{"formula": "compacted SiO2 glass", "case": "one Xe atom, at the transition state in the bottleneck of one simulation cell, within a ring of 8 Si and 8 O, centered 1.76 Å from the nearest atom of the unperturbed glass, shortest contact Xe···O 2.69 Å", "xc": "r2SCAN+rVV10", "remark": "the glass is a bond-switching model", "maximum guest harmonic frequency in the frozen-host approximation [1/cm]": 170, "2nd highest harmonic vibrational wavenumber of the guest in the rigid glass [1/cm]": 120}
{"formula": "amorphous SiO_x (x = 1.5) in a supercell of composition Si44O66", "case": "one H2 molecule, at rest in the lowest-energy site of one cell, centered 2.98 Å from the nearest atom of the pristine glass, shortest contact H–O 2.61 Å", "xc": "r2SCAN+rVV10", "remark": "the glass is a bond-switching model", "maximum guest harmonic frequency in the frozen-host approximation [1/cm]": 4340, "2nd highest harmonic vibrational wavenumber of the guest in the rigid glass [1/cm]": 250, "3rd largest harmonic wavenumber of the guest species with the host immobilized [1/cm]": 220, "4th highest harmonic eigenfrequency of the guest with the glass immobilised [1/cm]": 180, "5th highest harmonic eigenfrequency of the guest with the glass immobilised [1/cm]": 140}
{"formula": "fluorosilicate glass (SiOF) with 7% F (modelled as Si36F8O68)", "case": "one H2O molecule, at one cell's bottleneck, in a ring of 11 Si and 11 O atoms, centred 1.96 Å from the nearest atom of the undisturbed glass, closest contact H to O 2.30 Å, at the transition state", "xc": "r2SCAN+rVV10", "remark": "the glass is a bond-switching model", "maximum guest harmonic frequency in the frozen-host approximation [1/cm]": 3850, "2nd highest harmonic vibrational wavenumber of the guest in the rigid glass [1/cm]": 3750, "3rd largest harmonic wavenumber of the guest species with the host immobilized [1/cm]": 1600, "4th highest harmonic eigenfrequency of the guest with the glass immobilised [1/cm]": 500, "5th highest harmonic eigenfrequency of the guest with the glass immobilised [1/cm]": 460, "6th highest harmonic eigenfrequency of the guest with the glass immobilised [1/cm]": 250}
{"formula": "porous organosilicate glass (SiCOH) with two methyl groups to three Si (modelled as Si27C18O45H54)", "case": "one Kr atom, at one cell's bottleneck, centred 2.64 Å from the nearest atom of the undisturbed glass, closest contact Kr to H 2.87 Å, at the transition state", "xc": "r2SCAN+rVV10", "remark": "the glass is a bond-switching model; a lower path may be missing; the top is approximate, as no saddle converged", "maximum guest harmonic frequency in the frozen-host approximation [1/cm]": 50, "2nd highest harmonic vibrational wavenumber of the guest in the rigid glass [1/cm]": 40}
{"formula": "amorphous Si36N22C28H54 (SiCN:H, [H] = 39 at.%)", "case": "one NH3 molecule, transition-state geometry, bottleneck of one simulation cell, centered 1.88 Å from the nearest atom of the unperturbed host, shortest guest–host contact 1.65 Å (H···H)", "xc": "r2SCAN+rVV10", "remark": "the glass is a bond-switching model; a lower path may be missing", "maximum guest harmonic frequency in the frozen-host approximation [1/cm]": 3600, "2nd highest harmonic vibrational wavenumber of the guest in the rigid glass [1/cm]": 3560, "3rd largest harmonic wavenumber of the guest species with the host immobilized [1/cm]": 3390, "4th highest harmonic eigenfrequency of the guest with the glass immobilised [1/cm]": 1640, "5th highest harmonic eigenfrequency of the guest with the glass immobilised [1/cm]": 1630, "6th highest harmonic eigenfrequency of the guest with the glass immobilised [1/cm]": 1040}
{"formula": "amorphous SiOCN with 11 at.% H (Si40O40N18C10H14 model)", "case": "one Kr atom, saddle-point configuration at one model cell's migration bottleneck, inside a ring containing 7 Si, 2 N and 5 O, centre 1.83 Å from the nearest atom of the guest-free glass, minimum guest–host distance 2.57 Å (Kr–O)", "xc": "r2SCAN+rVV10", "remark": "the glass is a bond-switching model", "maximum guest harmonic frequency in the frozen-host approximation [1/cm]": 230, "2nd highest harmonic vibrational wavenumber of the guest in the rigid glass [1/cm]": 140}
{"formula": "OSG (SiCOH) with one methyl group per Si atom (modeled as Si22C22O33H66)", "case": "one N2 molecule, single-cell bottleneck, center-to-nearest-atom distance 1.55 Å in the pristine glass, closest approach 2.46 Å between N and H, evaluated at the transition state", "xc": "r2SCAN+rVV10", "remark": "the glass is a bond-switching model; what the saddle joins is unconfirmed; the top is approximate, as no saddle converged", "maximum guest harmonic frequency in the frozen-host approximation [1/cm]": 2490, "2nd highest harmonic vibrational wavenumber of the guest in the rigid glass [1/cm]": 170, "3rd largest harmonic wavenumber of the guest species with the host immobilized [1/cm]": 140, "4th highest harmonic eigenfrequency of the guest with the glass immobilised [1/cm]": 100, "5th highest harmonic eigenfrequency of the guest with the glass immobilised [1/cm]": 90}
{"formula": "hydrogenated amorphous silicon carbonitride (SiCN:H) with 21% H (modelled as Si46N32C26H28)", "case": "one He atom, at one cell's bottleneck, in a ring of 10 Si, 6 C and 4 N atoms, centred 1.73 Å from the nearest atom of the undisturbed glass, closest contact He to H 1.93 Å, at the transition state", "xc": "r2SCAN+rVV10", "remark": "the glass is a bond-switching model", "maximum guest harmonic frequency in the frozen-host approximation [1/cm]": 420, "2nd highest harmonic vibrational wavenumber of the guest in the rigid glass [1/cm]": 190}
{"formula": "hydrogenated amorphous silicon carbide (SiC:H) with 42% H (modelled as Si40C44H60)", "case": "one H2O molecule, at one cell's bottleneck, centred 1.4 Å from the nearest atom of the undisturbed glass, closest contact H to H 1.45 Å, at the transition state", "xc": "r2SCAN+rVV10", "remark": "the glass is a bond-switching model", "7th highest harmonic eigenfrequency of the guest with the glass immobilised [1/cm]": 210, "8th highest harmonic eigenfrequency of the guest with the glass immobilised [1/cm]": 180}
{"formula": "amorphous SiBCN with 8 at.% H (Si28B24N54C8H10 model)", "case": "one H2O molecule, at rest in the lowest-energy site of one cell, centered 1.89 Å from the nearest atom of the pristine glass, shortest contact O–B 1.59 Å", "xc": "r2SCAN+rVV10", "remark": "the glass is a bond-switching model; for the intact gas, which may also react with the glass", "maximum guest harmonic frequency in the frozen-host approximation [1/cm]": 3100, "2nd highest harmonic vibrational wavenumber of the guest in the rigid glass [1/cm]": 2850, "3rd largest harmonic wavenumber of the guest species with the host immobilized [1/cm]": 1610, "4th highest harmonic eigenfrequency of the guest with the glass immobilised [1/cm]": 1120, "5th highest harmonic eigenfrequency of the guest with the glass immobilised [1/cm]": 990, "6th highest harmonic eigenfrequency of the guest with the glass immobilised [1/cm]": 800}
{"formula": "borophosphosilicate glass (BPSG) with 3 B and 2 P atoms per 14 Si atoms (Si28B6P4O75 cell)", "case": "one CH4 molecule, at rest in the lowest-energy site of one cell, centered 2.88 Å from the nearest atom of the pristine glass, shortest contact H–O 2.61 Å", "xc": "r2SCAN+rVV10", "remark": "the glass is a bond-switching model", "7th highest harmonic eigenfrequency of the guest with the glass immobilised [1/cm]": 1320, "8th highest harmonic eigenfrequency of the guest with the glass immobilised [1/cm]": 1310, "9th highest harmonic eigenfrequency of the guest with the glass immobilised [1/cm]": 1300, "10th highest harmonic eigenfrequency of the guest with the glass immobilised [1/cm]": 270, "11th highest harmonic eigenfrequency of the guest with the glass immobilised [1/cm]": 240, "12th highest harmonic eigenfrequency of the guest with the glass immobilised [1/cm]": 160}
{"formula": "amorphous silicon oxycarbide with 9% C and no H (modelled as Si42C10O64)", "case": "one HCl molecule, at one cell's lowest site, centred 2.96 Å from the nearest atom of the undisturbed glass, closest contact H to O 1.70 Å, at rest", "xc": "r2SCAN+rVV10", "remark": "the glass is a bond-switching model; for the intact gas, which may also react with the glass", "maximum guest harmonic frequency in the frozen-host approximation [1/cm]": 2450, "2nd highest harmonic vibrational wavenumber of the guest in the rigid glass [1/cm]": 630, "3rd largest harmonic wavenumber of the guest species with the host immobilized [1/cm]": 500, "4th highest harmonic eigenfrequency of the guest with the glass immobilised [1/cm]": 130, "5th highest harmonic eigenfrequency of the guest with the glass immobilised [1/cm]": 50, "6th highest harmonic eigenfrequency of the guest with the glass immobilised [1/cm]": 50}